Q: What does LAK on r²SCAN geometries give for an O atom (bonded to 1 In and 3 Zn; 3.33 Å from the defect) at an O vacancy with one H 2.7 Å away (charge -1; as H on metal; the missing O was bonded to 1 In and 3 Zn; the metals nearest to the vacant site are Zn at 1.6 Å, Zn at 1.8 Å, In at 2.0 Å, Zn at 2.2 Å and Zn at 3.1 Å) in amorphous In-Ga-Zn-O (In:Ga:Zn = 5:1:6) (remark: such values missed their lab check; a learned potential made the glass; it may ionize in a larger cell; metals trap two of the electrons, and in HSE06 such forms are almost never as stable as charge +1)?
A: The ¹⁷O quadrupolar coupling constant C_Q is -2.70 MHz.

Q: What does LAK on r²SCAN geometries give for an O atom (bonded to 2 In and 1 Zn; to 3 In without the defect; 2.48 Å from the defect) at an O vacancy (charge +2; the missing O was bonded to 2 In and 2 Zn; nearest metals Zn at 2.0 Å, In at 2.2 Å, Zn at 2.3 Å, In at 2.4 Å and In at 3.6 Å) in a-In-Zn-O (cation ratio In:Zn = 2:1) (remark: such values missed their lab check; a learned potential made the glass; includes a lasting rearrangement of the glass)?
A: The ¹⁷O quadrupolar coupling constant C_Q is -3.72 MHz.